Q: What does DD-r2SCAN give for the vacancy–fluorine complex (V_Hf–F_O) in ferroelectric orthorhombic hafnium(IV) oxide (in its lowest form at each charge) (remark: its two charges lie on unlike sites or axes; not checked against measurements)?
A: The ε(-/3-) − Ev is 2.04 eV, the d(ET − EV)/dp, -1/-3 level is 9 meV/GPa and the pressure coefficient of the depth of the (-1/-3) charge transition level below the conduction band edge is 3 meV/GPa.

Task: estimate the r2SCAN meta-GGA result for a substitutional nitrogen impurity at the oxygen site in indium gallium zinc oxide (InGaZnO4) (P2/m) (with its cations ordered, on the O site with 2 Ga + 2 Zn neighbours at a mean 1.99 Å, net spin 2 μB at charge +3 and 1 μB at charge +2) (remark: one charge is never the lowest (negative U); the spin is unsure; this method missed its lab check).
Answer: ε(3+/2+) − Ev 0.14 eV and Ec − ε(3+/2+) 1.65 eV

Q: What does HSE06 hybrid DFT give for a substitutional platinum impurity at the silicon site in 4H-carborundum (on the 2b site with 4 C neighbours at a mean 1.89 Å) (remark: spin-orbit coupling matters here, and is left out; less sure for a partly filled d or f shell; the host's gap may be too narrow)?
A: The ε(-/2-) − Ev is 2.66 eV and the Ec − ε(-/2-) is 0.48 eV.

Q: What does DD-r2SCAN give for the vacancy–magnesium complex (V_N–Mg_Si) in β-trisilicon tetranitride (on the N site with 3 Si neighbours at a mean 1.73 Å, net spin 1 μB at charge 0 and 0 μB at charge -1) (remark: one charge is never the lowest (negative U))?
A: The ε(0/-) − Ev is 1.63 eV and the Ec − ε(0/-) is 5.32 eV.

Task: estimate the dielectric-dependent range-separated hybrid r2SCAN result for a vacancy of Se in free-standing monolayer WSe2 (2H) under 2% biaxial compression (remark: such values missed their lab check).
Answer: ε(0/-) − Ev 2.04 eV, Ec − ε(0/-) 0.63 eV and CTL (0/-1) w.r.t. vacuum -3.66 eV